DFT results

formula & symmetry & theory & calculated minimum direct band gap [eV] \\
\hline
vacancy-ordered double perovskite Cl6MnRb2 & #225 & PBE & 1.50 \\
GeNNaO & #29 & HSE06 & 4.61 \\